{"compound": "Ca2 Sb2 Se1 Sr2", "space_group": "#139", "method": "PBEsol", "average electron effective mass [m_0]": 0.26}
{"compound": "S1 Se1 Sn1 Zn1", "space_group": "#156", "system": "+2% (0001) biaxial strain", "method": "rev-vdW-DF2", "average electron effective mass [m_0]": 0.13}
{"compound": "C2 Si1 Zr1", "space_group": "#186", "method": "r²SCAN", "average electron effective mass [m_0]": 0.25}
{"compound": "Bi1 Br6 Cd1 Rb1", "space_group": "#149", "method": "LDA", "remark": "doubtful: it relaxed to a cell whose proportions differ from the given one's by over 8%", "average electron effective mass [m_0]": 0.74}
{"compound": "4H-ZnS", "method": "optB88-vdW", "average electron effective mass [m_0]": 0.16, "measured": "ZnS (phase not stated): electron mass 0.28 m_e (300 K)"}
{"compound": "SnGeSTe", "space_group": "Pm", "system": "+1.5% uniaxial strain along [010]", "method": "TPSS", "average electron effective mass [m_0]": 0.29}
{"compound": "Mo1 N4 Na2 Si1", "space_group": "#82", "system": "+4.5% (001) biaxial strain", "method": "vdW-DF-C09", "average electron effective mass [m_0]": 1.03}
{"compound": "Cd3 Mg1 S2 Te2", "space_group": "#25", "system": "-1.6% (100) biaxial strain", "method": "BLYP+D3", "average electron effective mass [m_0]": 0.12}
{"compound": "ordered CdS0.25Te0.75", "space_group": "#215", "method": "r²SCAN", "average electron effective mass [m_0]": 0.10}
{"compound": "Ba3CaS4", "space_group": "P4/mmm", "method": "PBEsol", "average electron effective mass [m_0]": 0.44}
{"compound": "Ag2 Al1 In1 S2 Se1 Te1", "space_group": "#1", "method": "r²SCAN", "average electron effective mass [m_0]": 0.15}
{"compound": "Al1 I6 Sb1", "space_group": "#12", "method": "r2SCAN+rVV10", "average electron effective mass [m_0]": 1.20}
{"compound": "Cl3 F3 Ge1 Si1", "space_group": "#12", "method": "r2SCAN+rVV10+SOC", "average electron effective mass [m_0]": 0.82}
{"compound": "CaSn2Se3", "space_group": "Immm", "method": "r²SCAN", "average electron effective mass [m_0]": 0.18}
{"compound": "Rb2Na3Br5", "space_group": "C2/m", "method": "r²SCAN", "average electron effective mass [m_0]": 0.37}
{"compound": "As3 In4 P1 Rb4", "space_group": "#1", "system": "in the K4In4As3P lattice", "method": "HSE06", "average electron effective mass [m_0]": 0.35}
{"compound": "Cd1 Cs1 Fe1 H6 Rb1", "space_group": "#156", "method": "rSCAN", "average electron effective mass [m_0]": 1.50}
{"compound": "C6H13ClN2", "space_group": "#36", "system": "under an applied pressure of 1 GPa", "method": "HSE06+D3(BJ)", "average electron effective mass [m_0]": 1.25}
{"compound": "HP1-SiS2", "space_group": "P21/c", "system": "-2.4% uniaxial strain along [001]", "method": "r2SCAN+D3(BJ)", "average electron effective mass [m_0]": 0.57}
{"compound": "S4 Se2 Sn2 Zr1", "space_group": "#8", "method": "LDA", "average electron effective mass [m_0]": 0.75}
{"compound": "In3 S1 Se2", "space_group": "#156", "method": "LDA", "remark": "doubtful: the gap is so narrow that the bands may be inverted", "average electron effective mass [m_0]": 0.07}
{"compound": "Sb3Cl14Br", "space_group": "I4/m", "method": "r²SCAN", "average electron effective mass [m_0]": 0.35}
{"compound": "orthorhombic LaInO3", "space_group": "#62", "system": "+2.4% (001) biaxial strain", "method": "PBEsol", "average electron effective mass [m_0]": 0.46}
{"compound": "Br3 Cs1 Pb1", "space_group": "#127", "system": "[001] axis strained uniaxially by -1%", "method": "r2SCAN+D3(BJ)", "average electron effective mass [m_0]": 0.24}
{"compound": "Lu1 O8 Sc1 Ta2", "space_group": "#3", "system": "+1.5% biaxial strain in (100), no Poisson relaxation", "method": "r²SCAN", "remark": "doubtful", "average electron effective mass [m_0]": 2.20}
{"compound": "Hg2 Rb1 Sc1 Te4", "space_group": "#23", "system": "strained +2.25% in shear between [010] and [100]", "method": "PBEsol", "average electron effective mass [m_0]": 0.48}
{"compound": "C10H6S2", "space_group": "#2", "method": "r2SCAN+D3(BJ)", "average electron effective mass [m_0]": 1.50}
{"compound": "ordered Mg0.25Zn0.75Te", "space_group": "#156", "method": "PBEsol", "average electron effective mass [m_0]": 0.10}
{"compound": "Rb2CdGeSe4", "space_group": "I-4", "system": "+3% shear strain between [100] and [001]", "method": "SOGGA11", "average electron effective mass [m_0]": 0.71}
{"compound": "AlGaNb2O8", "space_group": "Cm", "system": "-0.5% uniaxial strain along [001]", "method": "PBEsol", "remark": "doubtful", "average electron effective mass [m_0]": 1.42}
{"compound": "Ag2 Ge1 O4 Pb1", "space_group": "#23", "system": "under an applied pressure of 4 GPa", "method": "SCAN", "average electron effective mass [m_0]": 0.71}
{"compound": "La2 Mg1 O6 Zr1", "space_group": "#148", "system": "+1.5% biaxial strain in (0001), no Poisson relaxation", "method": "GAM", "remark": "doubtful", "average electron effective mass [m_0]": 8.94}